LDA run on HgI2, sheet finished: ionisation energy = 6.57 eV
rVV10 run on SrBiSe2F [P4/nmm], 2D slab, thickness of 2 layers finished: ionisation energy = 5.47 eV
HSE06 run on MoTe2, Al substituting for Mo in a sheet, 1 in 12 (remark: doubtful) finished: ionisation energy = 5.28 eV
WC run on Al2GeS (110) [I-42d], thickness t = 7.9 Å finished: ionisation energy = 4.94 eV
r²SCAN run on Cs2MnF2Cl4 (100) [I4/mmm], thickness t = 13.8 Å finished: ionisation energy = 6.87 eV
r²SCAN run on Hg3ZnS4 (010) [Cm], thickness t = 10.1 Å finished: ionisation energy = 5.89 eV
SCAN+rVV10 run on In3Al2P3As2 (100) [Imm2], thickness t = 8.2 Å finished: ionisation energy = 5.35 eV
vdW-DF3-opt2 run on AgPbSeF (100) [P4/nmm], thickness t = 8.2 Å finished: ionisation energy = 5.05 eV
HSE06 run on CoFCl, neutral Co vacancy in a sheet, 36-atom cell (remark: doubtful) finished: ionisation energy = 7.20 eV
TM run on gallium tantalate (010) [Pna21], thickness t = 9.3 Å finished: ionisation energy = 7.98 eV
HSEsol run on Na2InGaSe4 (100) [I-4], thickness t = 13.4 Å finished: ionisation energy = 6.12 eV
GGA-PBEsol run on Cd2Hg2ZnS5 (010) [Cm], thickness t = 6.1 Å finished: ionisation energy = 5.75 eV